When the (101) surface of TiRhSi (space group Pnma) is calculated with r2SCAN meta-GGA, the work function is 4.07 eV.
We ran r2SCAN meta-GGA on the (1 0 1) surface of HfSi (hafnium silicide) (space group Cmcm) and found that its work function is 4.22 eV.
We ran r2SCAN meta-GGA on the (11-23) surface of Sc4AgZn3 (space group R-3m) and found that its work function is 3.61 eV.
We ran r2SCAN meta-GGA on the (013) surface of ZrFeCo (space group Imma) and found that its work function is 4.04 eV.
We ran r2SCAN meta-GGA on the (2 1 0) surface of VMo4Si3 (vanadium molybdenum silicide) (space group I4/mcm) and found that its work function is 4.46 eV.
When the (1 0 0) surface of La2Ir2Si (lanthanum iridium silicide) (space group C2/c) is calculated with DFT-LDA, the work function is 2.90 eV.
When the (01-12) surface of La-Au compound La2Au17 (space group R-3m) is calculated with r2SCAN meta-GGA, the work function is 4.63 eV.
We ran r2SCAN meta-GGA on the (0001) surface of Sc4HfN4 (scandium hafnium nitride) (space group R-3m) and found that its work function is 4.52 eV.